Simulation summary

crystal	symmetry	system	method	cell volume per atom [Å^3/atom]
beta-indium monoselenide	-	+2% uniaxial strain along [0001]	rVV10	31.3
HfTi3WC5	R3m	-	OFR2	10.6